Computed values

Crystal	Symmetry	Case	Theory	Remark	Result
orthorhombic Cs3NaSe4	Immm	-	PBEsol+D3(BJ)	doubtful: the gap is so narrow that the bands may be inverted	reciprocal of the direction-averaged inverse hole effective mass 0.915 m_e
Sr2CoAl2O6	C2/m	-	DFT-PBEsol	doubtful: the gap is so narrow that the bands may be inverted	reciprocal of the direction-averaged inverse hole effective mass 5.990 m_e
C54H58Sn2	P-1	-	MGGAC	-	reciprocal of the direction-averaged inverse hole effective mass 1.825 m_e
otavite (CdCO3)	-	-	PBEsol+D3(BJ)	-	reciprocal of the direction-averaged inverse hole effective mass 1.613 m_e
monoclinic ZrSn2S4Se2	Cm	uniaxial strain ε = +2.4% along [010]	TASK	doubtful	reciprocal of the direction-averaged inverse hole effective mass 1.205 m_e
cubic CSe2	Pa-3	-	mBJ	-	reciprocal of the direction-averaged inverse hole effective mass 1.398 m_e
rhombohedral double perovskite Ba2BiTaO6	-	uniaxial strain ∥ [11-20]: -2.4%, transverse dimensions constant	DFT-r2SCAN	doubtful: the cells may differ in a second way, such as a distortion that only some of them made, so their differences needn't come from the stated change	reciprocal of the direction-averaged inverse hole effective mass 0.411 m_e
monoclinic Al2Ga2S5Se	C2	-	DFT-r2SCAN	-	reciprocal of the direction-averaged inverse hole effective mass 0.649 m_e; Voigt–Reuss–Hill shear modulus 43.09 GPa; Hill-averaged Young's modulus 112.5 GPa; polycrystalline Poisson's ratio ν (Hill average) 0.305; aggregate compressional wave velocity VP 6.248 km s⁻¹
monoclinic C4H9N5	C2/c	(001) biaxial strain, ε = -1%	rVV10	doubtful	reciprocal of the direction-averaged inverse hole effective mass 3.742 m_e
orthorhombic K6O2ClBr	Cmmm	-	DFT-r2SCAN	-	reciprocal of the direction-averaged inverse hole effective mass 1.511 m_e
chalcopyrite LiInTe2	I-42d	-	DFT-PBEsol	-	reciprocal of the direction-averaged inverse hole effective mass 0.356 m_e
orthorhombic BiMoN3	Ama2	uniaxial strain ε = -1% along [100]	DFT-r2SCAN	-	reciprocal of the direction-averaged inverse hole effective mass 0.446 m_e; strain energy per atom 1.005 meV atom⁻¹; uniaxial stress (tension positive) -2.026 GPa
orthorhombic PbCdSe2	Pmc21	-	DFT-r2SCAN	-	reciprocal of the direction-averaged inverse hole effective mass 0.603 m_e; median energy of optical transitions 4.469 eV
tetragonal BaSr3Zr4O12	P-42m	-	DFT-r2SCAN	doubtful	reciprocal of the direction-averaged inverse hole effective mass 2.971 m_e
triclinic CdAuF5	P-1	(001) biaxial strain, ε = -2.25%	DFT-PBEsol	-	reciprocal of the direction-averaged inverse hole effective mass 1.912 m_e; strain energy per atom 3.596 meV atom⁻¹; avg. in-plane stress (+ = tension) -1.611 GPa
SnBr2	Pnma	-	MS1	doubtful	reciprocal of the direction-averaged inverse hole effective mass 0.834 m_e